Calculated properties

α-quartz GeO2 (P3_121, No. 152), C_Ge defect
functional: DD-RSH-CAM
remark: this charge state isn't settled
off-center distance of the C dopant, charge state +4: 1.09 Å

gas-phase dissociation GaMe2(hmds)⁺ → GaMe(hmds) + CH3⁺, hmds: bis(trimethylsilyl)amido
functional: ωB97M-V//ωB97X-D3(BJ)
remark: not checked against measurements
dissociation energy at 0 K: 5.31 eV

cubic Y2O3 (Ia-3), interstitial Mn
functional: DD-RSH-CAM
remark: a lower state may be missing; less sure for a partly filled d or f shell; a charge may not be stable; the host's gap may be too wide; this method missed its lab check
(0/−) defect level above the top of the valence band: 6.66 eV
(0/−) defect level below the bottom of the conduction band: 0.42 eV

adsorbate-free Cu (111) facet, C atom (bonded to H, 2 C and Sc; one of 10 alike) of intact adsorbed ScCp3, at a coverage of 1.14/nm²
functional: r2SCAN ΔSCF on r2SCAN+rVV10 geometries
remark: not checked against measurements; partly dissociated, with a bond stretched by over 18%; a charge-transfer final state, so the main line may lie higher
core-level C 1s binding-energy shift (relative to C bonded to H, 2 C and Sc in gaseous ScCp3, after adding the adsorbate-free surface's work function): 0.08 eV
final-state (screening) part of the C 1s shift (relative to C bonded to H, 2 C and Sc in gaseous ScCp3, after adding the adsorbate-free surface's work function): -1.62 eV

alpha-quartz SiO2, C_O–F_O center, spin-polarized, total moment 1 μB at charge state 0 and 0 μB at charge state -1
functional: r2SCAN
remark: such energies were too low in their lab check
vertical emission energy for recombination of a conduction band electron with the defect in charge state 0: 1.81 eV
vertical photoionization energy for electron emission from charge state -1: 4.11 eV
vertical photoluminescence energy for hole capture at charge -1: 2.49 eV
Franck-Condon photoionization energy for hole release from charge 0: 4.80 eV

a-InGaZnO4 terminated by OH at an areal density of 6.9 nm⁻², band of the bend of OH bonded to In and Zn (the lower in wavenumber of 2 such; one mode per cell) at the reacting site after the step O-H* + O-AlMe2* → (O)2AlMe* + CH4 (earlier: AlMe3 monomer binds at O-H and loses Me as CH4), in-plane cell area of 1.2 nm²
functional: PBEsol
remark: such values missed their lab check in r2SCAN+rVV10; one small patch, and a learned potential made the glass; another conformer than in r2SCAN+rVV10; the product may have lower forms; less sure, as it couples to atoms that were held
harmonic normal-mode frequency: 714 cm-1

amorphous In-Ga-Zn-O (In:Ga:Zn = 2:1:2), H atom (of a hydroxyl; nearest O at 1.031 and 1.47 Å; its O has Ga at 1.98 Å (which has 4 O), In at 2.24 Å (5 O), In at 2.31 Å (6 O)) at interstitial H (charge +1; as a hydroxyl; nearest metals In at 2.6 Å, In at 2.7 Å, Ga at 2.7 Å, In at 2.8 Å and In at 3.0 Å)
functional: r2SCAN
remark: such values missed their lab check, which had only other elements; a learned potential made the glass
C_Q(²H): 0.131 MHz
quadrupole asymmetry parameter η: 0.12

RhAl (Pm-3m, No. 221), Ca dissolved, Δμi ≤ 0 and vacancy E_f ≥ 0 as the only bounds on the rich limits, no limits from other compounds
functional: r2SCAN
remark: this method missed its lab check; this route is in doubt
Q (V_Al mechanism, equilibrium, Rh-rich, from the most stable site): 2.08 eV
activation energy for Al-vacancy-mediated diffusion at equilibrium under Al-rich conditions, referenced to the most stable site: 3.87 eV

β-Si3N4, Al_Si–C_Si center, spin-polarized, total moment 0 μB at charge state -1 and 1 μB at charge state -2
functional: HSE06
remark: the pair isn't bound at some charges; from an extrapolated curve; such barriers missed their lab check, and real ones can be far lower
electron capture barrier from Marcus theory (initial charge state -1): 0.04 eV
Marcus barrier height for hole trapping at the defect with charge -2: 1.23 eV

bare Al(111), ordered monolayer of the thiol C6HF5S (R-SH → RS* + ½ H2, R = pentafluorophenyl), 2.9 molecules per nm², 1 per cell
functional: rev-vdW-DF2
remark: not checked against measurements; a thicker slab binds a little more weakly
reaction energy per molecule relative to the uncoated surface and gas-phase molecules (negative = favorable): -1.51 eV
reaction energy per unit area relative to the uncoated surface and gas-phase molecules (negative = favorable): -4.4 eV/nm²

one adsorbed Y atom on an Fe(100) substrate
functional: transition-state theory on RPBE
remark: the same calculation in r2SCAN+rVV10 missed its lab check on barriers; only a scale, as the barrier is under 3 kT
jump rate per path along the easiest diffusion direction at 250 °C: 2.2e+11 s⁻¹
jump rate per path along the easiest diffusion direction at 400 °C: 3.6e+11 s⁻¹

gaseous Ta(iPr)F4, name: tetrafluoro(isopropyl)tantalum
functional: G0W0@ωB97X-D3(BJ)//ωB97X-D3(BJ)
remark: not checked against measurements
ionisation energy of occupied level 19, counted from the highest, degenerate levels grouped: 35.9 eV
ionisation energy of occupied level 20, counted from the highest, degenerate levels grouped: 36.6 eV

C dangling bond (backed by three Si) with added SH near the interface of Al2O3 on 4H-SiC(0001), in the 4H-SiC, 1.1 Å away from interface 2 with Al2O3, C face (000-1)
functional: HISS
remark: one site in one model; a lower structure may be missing; the passivant also bonds to other atoms; the passivant doesn't stay bonded at the defect; the defect moves or rebonds away from this site; a nearby site is lower; a lower state of another sort isn't counted; its depth differs with its charge; the same calculation in HSE06 missed its lab check
Fermi level above the 4H-SiC VBM at which charge states 0 and -1 have equal formation energy: 2.43 eV

HfZrO4 (Pc, No. 7), Cr_Hf defect, polar orthorhombic phase, Hf and Zr in alternate (001) planes, charge 0, spin 1, about C1 symmetry, nucleus: Hf with 7 O at 2.03 to 2.40 Å, 3.48 Å from the atom with the most spin
functional: HSE06
remark: hardly checked against measurements for such a metal; the isotropic part lacks core polarization
A_iso(¹⁷⁷Hf): 1.56 MHz
dipolar ¹⁷⁷Hf hyperfine coupling constant T (A∥ = a_iso + 2T): 0.15 MHz

PtSSe on PtSe2 with the Se plane at the interface (Se-Pt-S upward), sliding from AbC AbC to AbC BcA stacking, anion positions in capital letters, lowest plane first, strained to remove the lattice mismatch
functional: LDA
remark: not checked against measurements
ideal interlayer shear strength for sliding from AbC AbC stacking: 1645 MPa

fluorinated monoclinic HfO2(-111) with 18.3 × 10¹⁴ F atoms/cm², one impact of a neutral 75 eV Ar atom, incidence 0° from the normal, target 0.1 Å from the outermost atom, F, straight path 0.08 Å from F elevated 1.8 Å above the top and 0.69 Å from Hf at the top, T_slab = 0 K, depth counted down from the host's highest atom, negative above
functional: r2SCAN molecular dynamics
remark: one trajectory, not a mean
depth of the projectile at t = 0.7 fs: -5.00 Å
depth of the projectile at t = 4.1 fs: -4.35 Å
depth of the projectile at t = 7.5 fs: -3.70 Å
depth of the projectile at t = 11.1 fs: -3.06 Å
depth of the projectile at t = 14.6 fs: -2.56 Å
depth of the projectile at t = 16.5 fs: -2.37 Å

W(001)/orthorhombic Hf0.5Zr0.5O2/W(001) stack, W atom (bonded to 1 H at 1.79 Å, 1 O at 2.27 Å and 7 W at 2.64 to 3.28 Å; bonded to the added H; in the electrode's outer plane that the polarization points towards) at interstitial H (1.4 Å outside the electrode's outer plane that the polarization points towards) in a stack
functional: PBEsol ΔSCF on r2SCAN geometries
remark: atoms' shifts narrowly missed their lab check; one small model of the interface
W 4f core-level shift (CLS) referenced to the same atom in the defect-free cell: 0.11 eV
initial-state contribution to the W 4f core-level shift relative to the same atom without the defect: 0.06 eV
contribution of final-state screening to the tungsten 4f XPS shift compared with the same atom without the defect: 0.05 eV

Ag at an Ti site in a-TiB2, averaged over sites
functional: RPBE on r2SCAN geometries
remark: not checked against measurements; a learned potential made the glass; sites were chosen for an easy hop of the host's atom
ΔE‡ for the hop into a neighboring Ti vacancy: 0.72 eV

CuAl2 (I4/mcm, No. 140), C16 structure, (110)[1-11] shear, all other stress components relaxed
functional: RPBE
true stress in shear at 1.4% strain: 0.61 GPa
true stress in shear at 3.5% strain: 1.43 GPa
true stress in shear at 7% strain: 2.79 GPa
true stress in shear at 10.5% strain: 3.61 GPa
true stress in shear at 14% strain: 4.86 GPa
true stress in shear at 17.5% strain: 5.59 GPa

bare Ge(100), with buckled dimers (p(2×2)), N atom (in C2H6N; bonded to 2 C, and to Ge of the surface) of the adsorbed product of the step Zr(NMe2)4 → Zr(NMe2)3* + NMe2*, coverage 0.78 per nm²
functional: PBEsol ΔSCF on r2SCAN+rVV10 geometries
remark: its lab check passed, but had no case like this; the product may have lower forms
binding energy Eb of the nitrogen 1s level with respect to the vacuum level of the surface without adsorbates (calibrated to one measured line): 402.72 eV

non-crystalline SiOₓ of composition x = 1.75 (Si40O70 cell), reaction Si-Si + HCl → Si-Cl + H-Si of one molecule with one Si-Si bond, search over bonds of this kind, lowest result
functional: PBE0-D3(BJ) on r2SCAN+rVV10 geometries
remark: the same calculation in r2SCAN+rVV10 missed its lab check on reaction energies; the glass is a bond-switching model
E(product) − E(empty glass) − E(free molecule): -0.87 eV

reaction W(CH3)6* → W(CH3)5* + CH3* on Si-terminated tetragonal WSi2(112) precovered with 7.2 H per nm², in-plane cell area 1.24 nm²
functional: harmonic transition-state theory on r2SCAN+rVV10//rev-vdW-DF2
remark: the same calculation in rev-vdW-DF2 missed its lab check on clean surfaces' barriers; may be too fast, as any rise to the separated fragments isn't counted
log₁₀ of the forward rate constant kf (s⁻¹) at 200 °C: 4.6
log₁₀ of the forward rate constant kf (s⁻¹) at 300 °C: 6.1
log₁₀ of the forward rate constant kf (s⁻¹) at 400 °C: 7.2

surface-fluorinated α-Al2O3(0001), 10.2 F nm⁻², ligand transfer F* + Sn(acac)2 → acac* + SnF(acac), which hands acac to a top Al atom (originally bonded to 2 O and 2 F), surface area of 1.37 nm² per cell
functional: RPBE//r2SCAN+rVV10
remark: not checked against measurements; the starting site has a lower form
adsorption energy before reaction (negative if bound): 0.53 eV
overall reaction energy, separated reactants to separated products: -0.92 eV
ΔE_rxn (separated reactants → adsorbed products, before desorption): -0.37 eV
reaction energy of the product desorption step: -0.54 eV

β-Ga2O3 (C2/m, No. 12), In_Ga–In_Ga center, charge 0, on the Ga site with 6 O at 1.94 to 2.07 Å, atom: In with 6 O at 2.07 to 2.21 Å, part of the defect
functional: HSE06 ΔSCF on r2SCAN geometries
remark: such values missed their lab check, which had only other elements
ΔEB(In 3d) relative to In_Ga (q = 0): 0.02 eV